At the optB88-vdW//rev-vdW-DF2 level, the reaction CH3CH2CHCH2* → CH3CHCHCH2* + H* on Rh(211) (remark: the same calculation in rev-vdW-DF2 missed its lab check) shows an intrinsic activation energy of the surface step, from the adsorbed reactant of 0.15 eV and an Ea,app (from the gas-phase reactant) of -1.58 eV. According to RPBE//rev-vdW-DF2, the fragmentation of adsorbed Mo(PF₃)₆ into Mo(PF₃)₅ and PF₃ adspecies on Si-terminated t-MoSi₂(112) (remark: the reactant is unbound in this method, so this means little) has an intrinsic activation energy of the surface step, from the adsorbed reactant of 1.63 eV. At the r2SCAN+rVV10//rev-vdW-DF2 level, the reaction TiCpNCl3* → TiCpNCl2* + Cl* on N/Ti-terminated TiN(100) (remark: the same calculation in rev-vdW-DF2 missed its lab check) shows an intrinsic activation energy of the surface step, from the adsorbed reactant of 0.48 eV. According to RPBE//rev-vdW-DF2, the decomposition of surface-bound CH₃I to surface-bound CH₃ and iodine adatom on Co(0001) has an intrinsic activation energy of the surface step, from the adsorbed reactant of 0.36 eV and an Ea,app (from the gas-phase reactant) of 0.21 eV. According to RPBE//rev-vdW-DF2, the decomposition of surface-bound CH₃CHCHCH₂ to surface-bound CH₂CHCHCH₂ and hydrogen adatom on Mo(110) has an intrinsic activation energy of the surface step, from the adsorbed reactant of 0.34 eV. According to rev-vdW-DF2, CH₃C(CH₃)NH(ads) → CH₃C(CH₃)N(ads) + H(ads) on CoSi(100) with mixed Co/Si termination (remark: this method missed its lab check) has an intrinsic activation energy of the surface step, from the adsorbed reactant of 1.10 eV and an Ea,app (from the gas-phase reactant) of -0.64 eV. According to rev-vdW-DF2, the reaction cyclo[C(C(C)(CH3))CCC(C)CHCH]* → CH3C(C)C(CC)CHCHCC* on Ru(0001) (remark: this method missed its lab check) has an intrinsic activation energy of the surface step, from the adsorbed reactant of 0.84 eV. At the rev-vdW-DF2 level, the CHNC(CH₃)NC* fragmentation step giving CH₃CNCH* + CN* on an Ir(111) slab (remark: this method missed its lab check) shows an intrinsic activation energy of the surface step, from the adsorbed reactant of 1.69 eV. According to r2SCAN+rVV10//rev-vdW-DF2, the formation of MoO(NH₂)Cl₃* and H* from MoO(NH₃)Cl₃* on the Mo/N-terminated β-Mo₂N(001) slab (remark: the same calculation in rev-vdW-DF2 missed its lab check) has an intrinsic activation energy of the surface step, from the adsorbed reactant of 1.49 eV. At the optB88-vdW//rev-vdW-DF2 level, the reaction Ni(tmeda)Cl* → NiCl* + tmeda* on Al/Ni-terminated NiAl(110) (tmeda: tetramethylethylenediamine) (remark: the same calculation in rev-vdW-DF2 missed its lab check) shows an intrinsic activation energy of the surface step, from the adsorbed reactant of 0.56 eV. At the RPBE//rev-vdW-DF2 level, the reaction Al(N(CH3)2)(Cp)* → Al(N(CH3)2)* + (Cp)* on Al-terminated Al3Ti(110) (remark: the saddle has no imaginary mode on a rigid slab) shows an intrinsic activation energy of the surface step, from the adsorbed reactant of 0.90 eV. According to r2SCAN+rVV10//rev-vdW-DF2, SiH₂Cl₂* → SiHCl₂* + H* on the Si-terminated tetragonal WSi₂(112) surface (remark: the same calculation in rev-vdW-DF2 missed its lab check) has an intrinsic activation energy of the surface step, from the adsorbed reactant of 0.30 eV and an Ea,app (from the gas-phase reactant) of -0.09 eV.